Computed values

Pt_Ti in TiSi(210) (Si/Ti-terminated, site depth 3.1 Å), b < c < a setting | r2SCAN+rVV10 on rescaled rev-vdW-DF2 geometries (remark: the same calculation in rev-vdW-DF2 missed its lab check on pure metals) | reaction energy ΔE for host + Pt(s) → Pt-substituted host + Ti(s) 1.67 eV | E_seg (vs. equivalent site 5.1 Å deep, negative when this site is preferred) -0.20 eV